{"compound": "B3 AlSb", "method": "DFT-r2SCAN", "bulk modulus B_0 [GPa]": 56, "experiment": "bulk modulus 58.1 GPa"}
{"compound": "Hf4CN3", "space_group": "Pm-3m", "method": "SevenNet-0 (machine-learned potential)", "bulk modulus B_0 [GPa]": 258}
{"compound": "CsAgO", "space_group": "I4/mmm", "method": "r²SCAN+rVV10", "bulk modulus B_0 [GPa]": 27}
{"compound": "RuWO5", "space_group": "Amm2", "method": "PET-OMAD-S (machine-learned potential)", "bulk modulus B_0 [GPa]": 208}
{"compound": "TaNbV2O8", "space_group": "P-1", "method": "CHGNet 0.3.0 (machine-learned potential)", "bulk modulus B_0 [GPa]": 177}
{"compound": "InGaAlAs3", "space_group": "P3m1", "method": "DFT-PBEsol", "bulk modulus B_0 [GPa]": 66}
{"compound": "Ag2CuSn", "space_group": "Pmn21", "method": "MACE-MPA-0 (machine-learned potential)", "bulk modulus B_0 [GPa]": 74}
{"compound": "Ba", "space_group": "Im-3m", "method": "DFT-r2SCAN", "bulk modulus B_0 [GPa]": 8, "experiment": "bulk modulus 9.575 GPa (bcc, adiabatic)"}
{"compound": "KRb3Bi8", "space_group": "P-4m2", "method": "PET-MAD-S 1.6 (machine-learned potential)", "bulk modulus B_0 [GPa]": 29}
{"compound": "Se", "space_group": "C2", "method": "r²SCAN+rVV10", "bulk modulus B_0 [GPa]": 21, "experiment": "Se (phase not stated): bulk modulus 9.1 GPa (measurement temperature between 1 and 300 K)"}
{"compound": "Ga3Al2PAs4", "space_group": "R3m", "method": "GFN1-xTB (tight binding)", "bulk modulus B_0 [GPa]": 62}
{"compound": "GaVSe4", "space_group": "I-4", "method": "DFT-PBEsol", "bulk modulus B_0 [GPa]": 21}
{"compound": "Ta3Nb3CN5", "space_group": "P4mm", "method": "PET-OMat-S (machine-learned potential)", "bulk modulus B_0 [GPa]": 302}
{"compound": "Zn5SSe2Te2", "space_group": "Cm", "method": "PET-OMat-S (machine-learned potential)", "bulk modulus B_0 [GPa]": 51}
{"compound": "ferroelectric LiNbO3", "space_group": "R3c", "method": "DFT-PBEsol", "bulk modulus B_0 [GPa]": 114, "experiment": "bulk modulus 112 GPa"}
{"compound": "Ca2Y2CAs2", "space_group": "P-6m2", "method": "SevenNet-l3i5 (machine-learned potential)", "bulk modulus B_0 [GPa]": 63}